Computed values

(010) AlAuS3 surface (Cc), 22.5 Å film | HSE06@PBE (remark: doubtful: the step to a band edge, which was taken from another method's bands, may not hold here) | electron affinity: 5.58 eV
WNbTaSe4S2 (Cm), two-dimensional (2D) nanosheet, 2 layers | DFT-LDA (remark: doubtful) | electron affinity: 5.81 eV
(11-20) SnPbSSe surface (R3m), 6.3 Å film | HSE06@PBE | electron affinity: 3.84 eV
(010) orthorhombic cesium lead tribromide surface, 4.5 Å film | DFT-LDA | electron affinity: 2.48 eV
lead dibromide (P63mc), two-dimensional (2D) nanosheet, 1 layer | HSE06@PBE | electron affinity: 3.95 eV
CdI2-type hafnium disulphide, two-dimensional (2D) nanosheet, 3 layers | DFT (PBEsol) | electron affinity: 5.33 eV
Cd2HgZn2S5 (R3m), (11-20) surface, 8.1 Å film | DFT (PBE) | electron affinity: 4.43 eV
(11-20) ordered In0.25Ga0.5Sc0.25N surface (P3m1), 5.0 Å film | DFT (PBEsol) | electron affinity: 3.85 eV
ordered InSbS1.5Te1.5 (Cm), two-dimensional (2D) nanosheet, 1 layer | PBE+D3(BJ) (remark: doubtful) | electron affinity: 4.83 eV
sodium tetrathiophosphate, film, in (001) orientation,, about 14 Å thick (on the ordered crystal's own axes), with Se for the outermost S | WC | electron affinity: 3.63 eV
(11-20) ordered In0.5Ga0.5N surface (R3m), 5.1 Å film | DFT (r2SCAN) | electron affinity: 4.52 eV
(11-20) BAlNP surface (R3m), 6.3 Å film | DFT (PBEsol) | electron affinity: 3.95 eV
(010) ordered In0.8Al0.2As0.4Sb0.6 surface (Cm), 4.5 Å film | DFT (PBEsol) | electron affinity: 3.71 eV
(100) AgKSb2S4 surface (C2), 6.8 Å film | r²SCANh | electron affinity: 2.86 eV
bismuth(III) telluride (R-3m), two-dimensional (2D) nanosheet, 2 layers | HSE06@PBE | electron affinity: 4.24 eV [experiment: Bi2Te3 (R-3m): electron affinity 5.2 eV]
(11-20) hexagonal indium(III) nitride surface, 7.1 Å film | MS2 | electron affinity: 4.83 eV [experiment: InN (P63mc): electron affinity 5.8 eV]
(110) carbon surface (Fd-3m), 15.1 Å film, hydrogen-capped | DFT (PBE) | electron affinity: 0.99 eV
Sb2SeTe2 (R3m), two-dimensional (2D) nanosheet, 1 layer | PBE+D3(BJ) (remark: doubtful) | electron affinity: 4.57 eV
K2MgCl4 (I4/mmm), (100) surface, 4.9 Å film | PBE+D3(BJ) | electron affinity: 1.89 eV
MoSSe (P-3m1), two-dimensional (2D) nanosheet, 2 layers | r²SCAN+rVV10 | electron affinity: 4.65 eV
(110) aluminium nitride surface (F-43m), 10.9 Å film | RPBE | electron affinity: 2.93 eV [experiment: AlN (phase not stated): electron affinity 1.9 eV (clean surface, approximate)]
(11-20) sodium bismuth disulfide surface (R-3m), 4.0 Å film | DFT (PBEsol) | electron affinity: 2.59 eV
InGaSe2 (P-3m1), sheet, 3 layers | r²SCAN+D3(BJ) (remark: doubtful) | electron affinity: 4.50 eV
(010) ordered Hf0.5Ti0.5Se2 surface (P21/m), 7.7 Å film | DFT (PBE) | electron affinity: 5.16 eV